Calculated properties

At the HISS level, a neutral Mn vacancy (site 1 of 2) in SrMnBi2 [C2] (32-atom cell) shows a maximum atom-resolved spin moment of 4.511 Bohr magnetons. At the SevenNet-l3i5+D3(BJ) (machine-learned potential) level, a neutral missing Cd atom (site 1 of 2) in ordered Cd0.4Zn0.6Te [R3m] (vs. pure elements, 40 atoms/cell) shows an E_f of 1.22 eV. At the DFT-LDA level, the (1 1 0) surface of Co2ZnSi [P4/mmm] (3.8-Å-thick slab) shows a density of states within about 0.2 eV of the Fermi energy of 1.257 states/eV per atom. According to HSE03, the (1 0 0) surface of NiAl2 [I4/mmm] (8.0-Å-thick slab) has a density of states within about 0.2 eV of the Fermi energy of 0.513 states/eV per atom. At the SevenNet-0 (machine-learned potential) level, Sc2AuAg3 [P4mm] shows a volume per atom of 19.0 A^3/atom. At the r2SCAN+SOC level, ZrTa4C5 [I4/mmm] shows a density of states within about 0.4 eV of the Fermi energy of 0.285 states/eV per atom. According to DFT-LDA, Cd at the Al position (site 1 of 2) in Ga2AlP3 [Pm] (substitution level 1/4) (remark: doubtful: it includes the strain energy of another functional's geometry) has a substitution energy of 1.99 eV. According to HSE06 hybrid DFT, the (10-10) surface of Ti6Bi2P [P-62m] (12.5-Å-thick slab) (remark: doubtful: it includes the strain energy of another functional's geometry) has a surface energy of 1.20 J/m^2. According to SOGGA, a neutral missing Te atom (next to 2 Cd and 2 Zn) in ordered Cd0.75Zn0.25Se0.5Te0.5 [Pm] (vs. pure elements, 32 atoms/cell) (remark: doubtful: it includes the strain energy of another functional's geometry) has an E_f of 2.75 eV. According to DFT (PBEsol), the (1 0 0) surface of ordered PbS0.75Se0.25 [Pmmn] (10.5-Å-thick slab) (remark: doubtful) has a work function φ of 4.25 eV. At the DFT (PBEsol) level, Ba2CaTaO6 [C2/m] shows a ΔEf of -2.91 eV atom⁻¹. According to HSE06 hybrid DFT, the (11-20) surface of TiIrGe [P-6m2] (4.2-Å-thick slab) (remark: doubtful) has a work function φ of 4.54 eV. According to optB88-vdW, a neutral missing Sr atom in SrZn2GeSi [I4mm] (vs. pure elements, 25 atoms/cell) (remark: doubtful: it includes the strain energy of another functional's geometry) has an E_f of 2.96 eV. According to r2SCAN meta-GGA, a neutral native Al interstitial in ordered In0.5Ga0.25Al0.25P [P3m1] (vs. pure elements, 32 atoms/cell) has an E_f of 2.91 eV. According to r2SCAN meta-GGA, Fe substituting for Mn in MnIr2Ga [Fm-3m] (1 in 8) has an a-axis length of 6.045 angstrom, an average distance from the impurity site to the 8 nearest atoms of 2.594 angstrom and a volume change per atom of -0.032 %. At the r2SCAN-L level, the (0 0 1) surface of pyrite-type lithium superoxide (7.2-Å-thick slab) (remark: doubtful: it includes the strain energy of another functional's geometry) shows a surface energy of 0.08 J/m^2.